{"formula": "Cu2ZnTiS2Se2", "sg": "Fmm2", "xc": "HSE06 hybrid DFT", "formation enthalpy [eV/atom]": -0.82}
{"formula": "monoclinic Pd5Sn", "sg": "C2, No. 5", "xc": "HSE06 hybrid DFT", "formation enthalpy [eV/atom]": -0.48}
{"formula": "orthorhombic Zr2ZnAl", "sg": "Pmmm, No. 47", "xc": "SevenNet-0 (machine-learned potential)", "formation enthalpy [eV/atom]": -0.37}
{"formula": "trigonal MgHg2S3", "sg": "P3m1, No. 156", "xc": "DFT (PBEsol)", "formation enthalpy [eV/atom]": -0.60}
{"formula": "Na3VS3Se", "sg": "R3m", "xc": "MACE-MPA-0 (machine-learned potential)", "formation enthalpy [eV/atom]": -0.97}
{"formula": "Ni2Cu3Al3", "sg": "P-62m", "xc": "HSE06 hybrid DFT", "remark": "doubtful: it includes the strain energy of another functional's geometry", "formation enthalpy [eV/atom]": -0.39}
{"formula": "tetragonal TiSnO4", "sg": "I4_1md, No. 109", "xc": "RPA@r2SCAN", "formation enthalpy [eV/atom]": -2.52}
{"formula": "tetragonal Ta2Ru6Al3Zn", "sg": "I4mm, No. 107", "xc": "DFT (PBEsol)", "formation enthalpy [eV/atom]": -0.52}